## baddeleyite-type hafnium(IV) oxide, Nb–Si complex (Nb_Hf–Si_Hf), charge -1, spin 1, about C1 symmetry, nucleus: O with 2 Hf at 2.01 to 2.07 Å and 1 Nb at 2.15 Å, 2.15 Å from the atom with the most spin
DD-PBE0 on HSE06 geometries results
isotropic ¹⁷O HFCC: 2.16 MHz
¹⁷O dipolar hyperfine coupling T (A∥ = a_iso + 2T): -1.90 MHz
electric quadrupole interaction constant eQV_zz/h of O-17: -1.61 MHz
Voronoi spin population of the atom: 0.071 electrons

## alpha-aluminum(III) oxide, Al-site Co (Co_Al), charge -1, spin 3/2, about C3 symmetry, nucleus: O with 3 Al at 1.81 to 1.93 Å and 1 Co at 2.14 Å, 2.14 Å from the atom with the most spin, mean of 3 alike
HSE06 results
isotropic ¹⁷O HFCC: -11.8 MHz
¹⁷O dipolar hyperfine coupling T (A∥ = a_iso + 2T): -2.90 MHz
electric quadrupole interaction constant eQV_zz/h of O-17: 2.42 MHz
η_EFG: 0.65
Voronoi spin population of the atom: 0.041 electrons
s-projected spin magnetization within the atom's PAW sphere: 0.004 electrons